First-principles data

Formula; Case; Method; Result
TS of the ligand exchange SiF4(g) + SiCl(CH3)3(g) → SiClF3(g) + SiF(CH3)3(g); S = 0 pathway; ωB97X-D3(BJ); "Si-F distance (breaking bond) 1.79 Å; Si-F Mayer bond order (breaking bond) 0.69; Si-Cl distance (breaking bond) 2.48 Å; Si-Cl Mayer bond order (breaking bond) 0.48; Si-Cl distance (forming bond) 2.16 Å; Si-Cl Mayer bond order (forming bond) 0.85"
vapor-phase conversion of WOF4 and SiH3 into WOF3 and SiH3F by an abstraction mechanism; -; ωB97X-D3(BJ); "Si-F distance (new bond in the second product) 1.61 Å; Si-F Mayer bond order (new bond in the second product) 1.06; Hirshfeld charge on the Si in the second product 0.43 e"